Calculated properties

Crystal & Symmetry & System & Theory & Remark & Substitution energy [eV] \\
\hline
SbBO3 & - & P incorporated on the Sb sublattice (PSb) in a sheet, 1 in 6 & BEEF-vdW & doubtful: it includes the strain energy of another functional's geometry & -0.21 \\
δ-Pd2Al3 & P-3m1 & Li incorporated on the Al sublattice (LiAl) (11-fold site), 1 in 18 & MACE-MPA-0 (machine-learned potential) & - & 0.54 \\
lutetium manganese selenide (Lu2MnSe4) & I41/amd & Ca incorporated on the Lu sublattice (CaLu), 1 in 8 & SevenNet-l3i5 (machine-learned potential) & - & 1.08 \\
intermetallic PdCu2In & P4/mmm & Co incorporated on the Cu sublattice (CoCu), 1 in 16 & HSE06 & - & 0.06 \\
intermetallic SrZn2Al6 & P4/mmm & Eu incorporated on the Sr sublattice (EuSr), 1 in 4 & r²SCAN & doubtful: it includes the strain energy of another functional's geometry & -0.39 \\
chalcopyrite ZnGeAs$_{2}$ & - & Br incorporated on the As sublattice, 1/16 substitution & LDA & doubtful: it includes the strain energy of another functional's geometry & 0.25 \\
ordered Hf0.5Zr0.375Ti0.125 & Pmn21 & Y incorporated on the Zr sublattice (YZr) (site 1 of 2), 1 in 12 & PBEsol & - & 0.43 \\
Ag17Cu3 & P1 & Li substituting for Ag (site 13 of 17), 1 in 34 & r²SCAN+rVV10 & - & -0.40 \\
Nb3Au2 & I4/mmm & Ru substituting for Au, 1 in 10 & PET-OMat-S (machine-learned potential) & - & 0.40 \\
ordered GaP0.125As0.875 & I-42m & In incorporated on the Ga sublattice (InGa) (next to 3 As and 1 P), 1 in 16 & PBEsol & - & 0.41 \\
CaLa2Si2 & P4/mbm & Ga substituting for Si, 1 in 12 & SG4 & - & 0.63 \\
Cd2ZnS3 & P63mc & Hg substituting for Zn, 1 in 6 & HSE06 & doubtful: it includes the strain energy of another functional's geometry & 1.22 \\
magnesium titanium oxide (Mg6TiO8) & Fm-3m & Sb incorporated on the Mg sublattice (SbMg), 1 in 24 & PET-OMat-S+D3(BJ) (machine-learned potential) & - & 6.17 \\
Hf2NbCN2 & I4mm & Ti incorporated on the Hf sublattice (TiHf) (next to 4 C and 2 N), 1 in 10 & PET-OMat-S (machine-learned potential) & - & 0.13 \\
YGaAl2 & P4/mmm & Tl substituting for Al, 1 in 16 & r²SCAN & - & 0.54 \\
Pb5Sn2Se2Te5 & Cm & Sb incorporated on the Pb sublattice (SbPb) (site 5 of 5), 1 in 15 & PBEsol & - & 1.14 \\
K3B6O10Br & R3m & Sr substituting for K, 1 in 6 & BLYP & doubtful: it includes the strain energy of another functional's geometry & 0.98 \\
Zr6MoAg & C2/m & Pb substituting for Mo, 1 in 4 & MS1 & doubtful: it includes the strain energy of another functional's geometry & -0.75 \\
chalcopyrite CuGaS2 & - & Ta incorporated on the Ga sublattice (TaGa), 1 in 8 & r²SCAN & - & 1.31 \\
ordered NbMoS1.5Se2.5 & P3m1 & Ta incorporated on the Nb sublattice (TaNb) (site 2 of 2), 1 in 6 & rVV10 & - & 0.11 \\
wolframite-type ZnWO4 & - & Pt incorporated on the Zn sublattice (PtZn), 1 in 4 & PBEsol & - & 4.24 \\
intermetallic Cu4Zn5 & I4/mmm & Cd incorporated on the Zn sublattice (CdZn) (next to 6 Cu and 6 Zn), 1 in 15 & PBEsol & - & 0.56 \\
Sb4Te3 & R-3m & Be incorporated on the Sb sublattice (BeSb) (6-fold site), 1 in 16 & HSE06 & - & -0.06 \\
ordered In0.25Ga0.75As0.625Sb0.375 & P3m1 & Se incorporated on the Sb sublattice (SeSb) (next to 1 Ga and 3 In), 1 in 9 & r²SCAN & - & -0.81 \\